Simulation summary

Within DFT (r2SCAN), Pt$_{2}$ZnIn$_{2}$ in #164 is found to have a permittivity at 633 nm (ε1) of 3.5 and a permittivity at 633 nm (ε2) of 9.1.
GaIrS in #31 was studied in DFT (r2SCAN), where its field gradient Vzz (Ga) equals -16.6 ×10²¹ V/m², its field gradient's asymmetry (Ga) equals 0.10, its quadrupole coupling size (Ga) equals 68.5 MHz, its highest NQR line (Ga) equals 34.3 MHz, its field gradient Vzz (S) equals -8.85 ×10²¹ V/m² and its field gradient's asymmetry (S) equals 0.16.